CaPb₃Zr₄O₁₂ (space group P1, triclinic), neutral zirconium vacancy (V_Zr) (site 3 of 4), 40-atom cell
functional: DFT-HSE06
computed maximum gap around the Fermi energy: 2.590 eV
computed occupied-unoccupied gap: 2.590 eV

NbMo2Se6, neutral Se vacancy (next to 3 Mo) in a sheet, 27-atom cell
functional: BEEF-vdW
remark: doubtful
electron work function: 5.59 eV